DFT results

With DFT-r2SCAN, we obtain for an In atom (bonded to 5 O; 3.73 Å from the defect) at an O vacancy holding one H (charge -1; as H on metal; the missing O was bonded to 1 In, 1 Ga and 1 Zn; nearest metals Ga at 1.8 Å, Zn at 1.9 Å, In at 2.6 Å, Ga at 2.8 Å and Ga at 3.4 Å) in low-density amorphous structure of InGaZnO<sub>4</sub> at 5.53 grams per cubic centimetre (remark: not checked against measurements; a learned potential made the glass; metals trap two of the electrons, and in HSE06 such forms are almost never as stable as charge +1; without the cell's charged background, about 0.2 eV higher per unit of positive charge; with the core hole its sign may differ) an initial-state In 1s binding energy relative to the average for indium in the defect-free film of 0.14 eV and an initial-state In 1s core-level binding energy shift relative to the same atom in the defect-free structure of 0.25 eV.